DFT results

Ca2Cu2Ge3 in Cmcm, no. 63 by DFT (r2SCAN) -> mass density 5.34 g cm⁻³, energy above the convex hull of competing phases 32 meV atom⁻¹, cohesive energy per atom 3.85 eV/atom, DOS at E_F 0.31 per eV per atom